1. amorphous Ga-Zn oxide (Ga:Zn = 5:1), O atom (bonded to 2 Ga and 1 Zn; 2.47 Å from the defect) at an O vacancy holding one H (charge -1; as H on metal; the missing O was bonded to 2 Ga and 1 Zn; nearest metals Ga at 1.6 Å, Ga at 1.6 Å, Zn at 2.3 Å, Ga at 2.9 Å and Ga at 3.1 Å): r2SCAN meta-GGA (remark: such values missed their lab check; a learned potential made the glass; metals trap two of the electrons) ¹⁷O quadrupolar coupling constant C_Q 5.65 MHz, quadrupolar asymmetry parameter ηQ 0.36
2. amorphous In-Ga-Zn oxide (In:Ga:Zn = 2:3:1), O atom (bonded to 1 In and 2 Ga; 3.40 Å from the defect) at an O vacancy (charge +2; the missing O was bonded to 2 Ga and 1 Zn; nearest metals Ga at 2.0 Å, Zn at 2.1 Å, Zn at 2.7 Å, Ga at 3.2 Å and Ga at 3.2 Å): r2SCAN meta-GGA (remark: such values missed their lab check; a learned potential made the glass; includes a lasting rearrangement of the glass; the sign means little, as η is near 1) ¹⁷O quadrupolar coupling constant C_Q -5.53 MHz, quadrupolar asymmetry parameter ηQ 0.99
3. a-InGaO (In:Ga = 3:1), O atom (bonded to 2 In and 1 Ga; 2.73 Å from the defect) at interstitial H (charge -1; as H on metal; nearest metals Ga at 1.7 Å, In at 2.3 Å, Ga at 2.9 Å, Ga at 3.2 Å and In at 3.3 Å): LAK on r2SCAN geometries (remark: such values missed their lab check; a learned potential made the glass; usually not the lowest form at this charge) ¹⁷O quadrupolar coupling constant C_Q 4.83 MHz
4. a-InZnO (In:Zn = 1:5), O atom (bonded to 4 Zn; 3.47 Å from the defect) at an O vacancy (charge +2; the missing O was bonded to 1 In and 3 Zn; nearest metals Zn at 1.7 Å, Zn at 1.9 Å, Zn at 2.5 Å, In at 2.7 Å and Zn at 3.3 Å): HSE06 on r2SCAN geometries (remark: such values missed their lab check; a learned potential made the glass; includes a lasting rearrangement of the glass) ¹⁷O quadrupolar coupling constant C_Q 2.89 MHz
5. a-InZnO (In:Zn = 2:1), O atom (bonded to 2 In and 2 Zn; 3.88 Å from the defect) at an O vacancy holding one H (charge +1; as H on metal; the missing O was bonded to 1 In and 2 Zn; nearest metals Zn at 1.9 Å, In at 1.9 Å, Zn at 2.4 Å, In at 3.4 Å and In at 3.5 Å): r2SCAN meta-GGA (remark: such values missed their lab check; a learned potential made the glass) ¹⁷O quadrupolar coupling constant C_Q -2.25 MHz, quadrupolar asymmetry parameter ηQ 0.83
6. a-InGaO (In:Ga = 1:1), O atom (bonded to 3 Ga; to 1 In and 3 Ga without the defect; 1.82 Å from the defect) at an O vacancy (charge +2; the missing O was bonded to 2 In and 2 Ga; nearest metals Ga at 2.0 Å, Ga at 2.1 Å, In at 2.4 Å, In at 2.5 Å and Ga at 3.2 Å): r2SCAN meta-GGA (remark: such values missed their lab check; a learned potential made the glass) ¹⁷O quadrupolar coupling constant C_Q -5.13 MHz, quadrupolar asymmetry parameter ηQ 0.81
7. a-InGaZnO (In:Ga:Zn = 3:2:1), O atom (bonded to 2 In and 1 Ga; 2.77 Å from the defect) (the lower in coupling of 2 such) at an O vacancy (charge +2; the missing O was bonded to 2 In and 1 Ga; nearest metals Ga at 2.1 Å, In at 2.4 Å, In at 2.4 Å, In at 3.5 Å and Ga at 3.7 Å): HSE06 on r2SCAN geometries (remark: such values missed their lab check; a learned potential made the glass) ¹⁷O quadrupolar coupling constant C_Q 3.94 MHz
8. a-InGaZnO (In:Ga:Zn = 1:2:1), O atom (bonded to 2 In and 2 Ga at 1.94 to 2.11 Å), defect-free, quenched sample 8: r2SCAN with semicore states (remark: such values missed their lab check; a learned potential made the glass) ¹⁷O quadrupolar coupling constant C_Q -1.31 MHz
9. a-InGaZnO (In:Ga:Zn = 2:1:2), O atom (bonded to 3 In and 1 Zn; 2.74 Å from the defect) at interstitial H (charge -1; as H on metal; nearest metals Zn at 1.6 Å, Ga at 2.9 Å, In at 3.0 Å, Zn at 3.0 Å and In at 3.5 Å): r2SCAN meta-GGA (remark: such values missed their lab check; a learned potential made the glass; usually not the lowest form at this charge) ¹⁷O quadrupolar coupling constant C_Q -2.73 MHz, quadrupolar asymmetry parameter ηQ 0.89
10. a-InGaO (In:Ga = 1:2), O atom (bonded to 1 In and 3 Ga; 3.65 Å from the defect) at interstitial H (charge -1; as H on metal; nearest metals Ga at 1.5 Å, Ga at 1.9 Å, Ga at 2.8 Å, In at 3.0 Å and Ga at 3.1 Å): r2SCAN meta-GGA (remark: such values missed their lab check; a learned potential made the glass; usually not the lowest form at this charge) ¹⁷O quadrupolar coupling constant C_Q -2.48 MHz, quadrupolar asymmetry parameter ηQ 0.39
11. a-GaZnO (Ga:Zn = 1:1), O atom (bonded to 2 Ga and 1 Zn at 1.84 to 2.11 Å), defect-free, quenched sample 4: r2SCAN with semicore states (remark: such values missed their lab check; a learned potential made the glass; the sign means little, as η is near 1) ¹⁷O quadrupolar coupling constant C_Q -4.26 MHz
12. a-InGaZnO (In:Ga:Zn = 1:1:2), O atom (bonded to 1 Ga and 3 Zn at 1.88 to 2.08 Å), defect-free, quenched sample 7: r2SCAN with semicore states (remark: such values missed their lab check; a learned potential made the glass) ¹⁷O quadrupolar coupling constant C_Q -2.97 MHz
13. amorphous In-Ga-Zn oxide (In:Ga:Zn = 1:4:1), O atom (bonded to 2 In and 1 Ga; 3.44 Å from the defect) at interstitial H (charge +1; as a hydroxyl; nearest metals Ga at 2.3 Å, In at 2.5 Å, In at 2.5 Å, Ga at 2.6 Å and Ga at 2.8 Å): HSE06 on r2SCAN geometries (remark: such values missed their lab check; a learned potential made the glass) ¹⁷O quadrupolar coupling constant C_Q 5.72 MHz
14. a-GaZnO (Ga:Zn = 1:5), O atom (bonded to 2 Ga and 1 Zn; 2.99 Å from the defect) at an O vacancy holding two H (charge 0; as two H on metals; the missing O was bonded to 2 Ga and 1 Zn; nearest metals Ga at 1.8 Å, Zn at 2.0 Å, Ga at 2.8 Å, Zn at 3.2 Å and Zn at 3.3 Å): HSE06 on r2SCAN geometries (remark: such values missed their lab check; a learned potential made the glass; includes a lasting rearrangement of the glass) ¹⁷O quadrupolar coupling constant C_Q 5.90 MHz
15. a-InGaZnO (In:Ga:Zn = 1:3:6), O atom (bonded to 1 Ga and 3 Zn; 3.83 Å from the defect) at interstitial H (charge +1; as a hydroxyl; nearest metals Zn at 2.3 Å, Zn at 2.4 Å, Zn at 2.5 Å, Ga at 2.8 Å and Zn at 2.8 Å): HSE06 on r2SCAN geometries (remark: such values missed their lab check; a learned potential made the glass) ¹⁷O quadrupolar coupling constant C_Q -3.04 MHz
16. a-InGaO (In:Ga = 2:1), O atom (bonded to 4 In; 3.18 Å from the defect) at an O vacancy with one H 2.6 Å away (charge -1; as H on metal; the missing O was bonded to 2 In and 1 Ga; the metals nearest to the vacant site are In at 1.4 Å, In at 1.9 Å, Ga at 2.2 Å, In at 3.4 Å and In at 3.4 Å): r2SCAN meta-GGA (remark: such values missed their lab check; a learned potential made the glass; metals trap two of the electrons, and in HSE06 such forms are almost never as stable as charge +1) ¹⁷O quadrupolar coupling constant C_Q 1.84 MHz, quadrupolar asymmetry parameter ηQ 0.53
17. a-InZnO (In:Zn = 1:2), O atom (bonded to 2 In and 2 Zn; 3.26 Å from the defect) at an O vacancy (charge 0; the missing O was bonded to 2 In and 2 Zn; nearest metals Zn at 2.1 Å, Zn at 2.2 Å, In at 2.3 Å, In at 2.6 Å and Zn at 3.3 Å): HSE06 on r2SCAN geometries (remark: such values missed their lab check; a learned potential made the glass) ¹⁷O quadrupolar coupling constant C_Q 1.05 MHz
18. amorphous In-Ga-Zn oxide (In:Ga:Zn = 10:1:1), O atom (bonded to 3 In and 1 Ga; 3.99 Å from the defect) at an O vacancy with one H 3.3 Å away (charge -1; as H on metal; the missing O was bonded to 2 Ga and 1 Zn; the metals nearest to the vacant site are Ga at 1.6 Å, In at 2.0 Å, Ga at 2.2 Å, Zn at 3.3 Å and In at 3.7 Å): HSE06 on r2SCAN geometries (remark: such values missed their lab check; a learned potential made the glass; it may ionize in a larger cell; metals trap two of the electrons, and in HSE06 such forms are almost never as stable as charge +1; includes a lasting rearrangement of the glass; the sign means little, as η is near 1) ¹⁷O quadrupolar coupling constant C_Q -2.40 MHz
19. amorphous Ga2O3 (a-Ga2O3), O atom (bonded to 3 Ga; 2.48 Å from the defect) at an O vacancy (charge +2; the missing O was bonded to 3 Ga; nearest metals Ga at 1.9 Å, Ga at 2.4 Å, Ga at 2.7 Å, Ga at 3.0 Å and Ga at 3.2 Å): r2SCAN meta-GGA (remark: such values missed their lab check; a learned potential made the glass) ¹⁷O quadrupolar coupling constant C_Q 6.97 MHz, quadrupolar asymmetry parameter ηQ 0.11
20. a-InGaZnO (In:Ga:Zn = 3:1:1), O atom (bonded to 1 In and 2 Ga; 2.15 Å from the defect) at interstitial H (charge +1; as a hydroxyl; nearest metals In at 2.6 Å, Ga at 2.7 Å, In at 2.7 Å, In at 2.8 Å and In at 2.8 Å): HSE06 on r2SCAN geometries (remark: such values missed their lab check; a learned potential made the glass) ¹⁷O quadrupolar coupling constant C_Q 5.76 MHz
21. a-InGaZnO (In:Ga:Zn = 4:1:1), O atom (bonded to 2 In and 2 Zn; 3.82 Å from the defect) at two interstitial H from a split H2 (charge 0; as one H on metal and a hydroxyl; the metals nearest to either H are In at 1.8 Å, In at 2.6 Å, In at 2.6 Å, In at 2.6 Å and In at 2.7 Å): HSE06 on r2SCAN geometries (remark: such values missed their lab check; a learned potential made the glass) ¹⁷O quadrupolar coupling constant C_Q 1.83 MHz
22. a-InZnO (In:Zn = 1:3), O atom (bonded to 4 Zn; to 3 Zn without the defect; 3.65 Å from the defect) at interstitial H (charge +1; as a hydroxyl; nearest metals Zn at 2.3 Å, Zn at 2.5 Å, In at 2.8 Å, In at 2.8 Å and In at 3.0 Å): HSE06 on r2SCAN geometries (remark: such values missed their lab check; a learned potential made the glass; includes a lasting rearrangement of the glass) ¹⁷O quadrupolar coupling constant C_Q 2.45 MHz
23. a-InGaZnO (In:Ga:Zn = 1:3:2), O atom (bonded to 2 Ga and 1 Zn; to 3 Ga and 1 Zn without the defect; 3.20 Å from the defect) at an O vacancy with one H 2.5 Å away (charge -1; as H on metal; the missing O was bonded to 2 In, 1 Ga and 1 Zn; the metals nearest to the vacant site are In at 1.8 Å, In at 1.9 Å, Ga at 2.3 Å, Zn at 2.5 Å and Zn at 3.7 Å): HSE06 on r2SCAN geometries (remark: such values missed their lab check; a learned potential made the glass; metals trap two of the electrons, and in HSE06 such forms are almost never as stable as charge +1) ¹⁷O quadrupolar coupling constant C_Q -4.14 MHz
24. a-InGaO (In:Ga = 1:5), O atom (of a hydroxyl; neighbours Ga at 1.92 Å (which has 4 O), In at 2.24 Å (5 O); H at 0.996 Å; 1.0 Å from the defect) at interstitial H (charge -1; as a hydroxyl; nearest metals Ga at 2.6 Å, In at 2.7 Å, Ga at 2.8 Å, Ga at 2.9 Å and Ga at 3.2 Å): r2SCAN meta-GGA (remark: such values missed their lab check; a learned potential made the glass; metals trap two of the electrons, and in HSE06 such forms are almost never as stable as charge +1; includes a lasting rearrangement of the glass) ¹⁷O quadrupolar coupling constant C_Q 6.78 MHz, quadrupolar asymmetry parameter ηQ 0.30